DFT results

We ran optB88-vdW on ordered Mg₀.₄Cd₀.₂Zn₀.₄Se (space group I4̄m2) and found that its calculated electronic band gap is 1.6 eV. When TiPd₂O₆ (space group P3̄1m) is calculated with r2SCAN0, the calculated electronic band gap is 3.2 eV. When SnH4 (space group C2/c) is calculated with DD-r2SCANH, the calculated electronic band gap is 7.5 eV. When hexagonal diamond Si (space group P63/mmc) (+1.5% shear strain between [11-20] and [0001]) is calculated with mBJ (remark: doubtful), the CBM effective mass is 0.30 m₀. Experiment gives unstrained Si (phase not stated) an electron mass of 0.19 m_e (lowest value of the anisotropic mass). We ran PET-MAD-S 1.6 (machine-learned potential) on zinc-blende GaSb (space group F4̄3m) and found that its isotropic aggregate V_S is 2.278 km s⁻¹ and its Debye temperature (elastic) is 245.4 K. When it is measured, the transverse speed of sound is 2.52 km/s and the Debye temperature is 266 K (referred to 0 K). We ran BEEF-vdW on ordered In₀.₇₅Al₀.₂₅As₀.₅Sb₀.₅ (space group P4̄m2) (under uniaxial strain of +2.4% in the [100] direction) and found that its E_strain is 3.141 meV atom⁻¹ and its uniaxial tensile stress (negative in compression) is 1.365 GPa. We ran WC on Zn2SnGeN4 (space group Pmn21) (+2.25% biaxial strain in the (010) plane) and found that its calculated electronic band gap is 0.7 eV. We ran MACE-MPA-0 (machine-learned potential) on K₂CuCoH₆ (space group P3̄m1) and found that its E_f is -0.3 eV atom⁻¹. When Si₃N (space group Cmmm) is calculated with vdW-DF2 (remark: doubtful: it relaxed to a cell whose proportions differ from the given one's by over 8%), the calculated electronic band gap is 0.0 eV. We ran r2SCAN meta-GGA on PtHgF₆ (space group R3̄) and found that its incompressibility is 38 GPa. We ran r2SCAN meta-GGA on KMnCl₃ (space group Pm3̄m) (pressurized to 2 GPa) and found that its directionally averaged hole effective mass (harmonic mean) is 1.190 m₀ and its maximum local spin moment is 4.433 μ_B. Experiment gives KMnCl3 (β, Pnma) at ambient pressure an ordered moment of 3.78 μB (for Mn, spiral magnetic structure). We ran PET-OMat-S (machine-learned potential) on ordered VMn₂Ge₀.₅Si₀.₅ (space group P4/mmm) and found that its incompressibility is 191 GPa.